DFT results

r²SCAN with the RPA's correction predicts that a neutral oxygen vacancy in PaSbO5 in C2/c has a RPA-corrected oxygen vacancy formation energy of 3.85 eV.

r²SCAN+rVV10 gives a (11-20)-oriented surface of scandium cadmium telluride (Sc6CdTe2) in P-62m a surface energy σ of 1.2 J m-2.

r²SCAN+rVV10 gives La5Au2As in Pbam a mass per unit volume of 7.94 g/cm3, a formation energy with respect to competing phases of 105 meV per atom, a cohesive energy (E_coh) of 4.79 eV atom⁻¹ and an electronic DOS g(EF) of 0.99 per eV per atom.

r2SCAN predicts that thorium scandium germanide (ThScGe4) in Amm2 has a volume of 21 A^3/atom.

DD-r²SCANH with spin-orbit coupling gives hafnium titanate (HfTiO4) in P21212 a bandgap difference (lowest direct − fundamental, DD-r2SCANH) of 0.00 eV.

r2SCAN gives nickel titanium sulfide (NiTi4S8) in C2/m a total magnetic moment per atom of 0.0 Bohr magnetons per atom.

r2SCAN gives a (10-12)-oriented surface of hafnium zirconium carbide (Hf2ZrC3) in P-3m1 (slab: large) an E_ads of OH (r2SCAN) of -0.26 eV.

r²SCAN+rVV10 predicts that scandium niobium boride (ScNb2B6) in P6/mmm has a volume of 9 A^3/atom.

r2SCAN predicts that barium zinc niobium oxide (Ba3ZnNb2O9) in P-3m1 has a volume of 14 A^3/atom.

r2SCAN predicts that intermetallic BaLaSn in I4/mmm has a bulk elastic modulus of 30 GPa.

r2SCAN predicts that FeSi-type RhSn has a total magnetic moment per atom of 0.0 Bohr magnetons per atom.

HSE06+D3 predicts that magnesium mercury zinc selenide (MgHgZn2Se4) in I-42m has a total magnetic moment per atom of 0.0 Bohr magnetons per atom.